Simulation summary

[r2SCAN+rVV10] monoclinic CuEr5S4 (C2/m, monoclinic) (remark: 4f moments left out): magnetic moment = 0.00 μ_B/atom